Simulation summary

When Hf2Pd9Ti [P4/mmm] is calculated with r2SCAN, the calculated band gap is 0.00 eV.
We ran HSE06 on Au2NaRb3Sb2 [Pm] and found that its calculated band gap is 1.27 eV.
When C12H10Br2 [C2/c] is calculated with HSE06, the calculated band gap is 3.69 eV.
We ran HSE06 on Br2Cl4Rb2Sn [I4/mmm] and found that its calculated band gap is 3.07 eV.
We ran r²SCAN+rVV10 on LiSO3F (lithium fluorosulfonate) [C2/m] and found that its calculated band gap is 6.83 eV.
When BaINSr [R-3m] is calculated with HSE06, the calculated band gap is 2.36 eV.
We ran HSE06 on CaGaLaO4 [Pnma] and found that its calculated band gap is 5.14 eV.
When Cs3Na2TiP3 [Cmce] is calculated with r²SCAN+rVV10, the calculated band gap is 1.18 eV.